Calculations on LiLa2AuO2Se2 (space group P-4m2) (+1.6% biaxial strain in the (001) plane) with r2SCAN+D3(BJ)-ATM (remark: without LO-TO splitting) yield a highest zone-center phonon of 431 cm⁻¹.
Calculations on W2OF8 (space group C2/m) (+2.4% biaxial strain in the (001) plane) with r2SCAN+rVV10 (remark: without LO-TO splitting) yield a highest zone-center phonon of 860 cm⁻¹.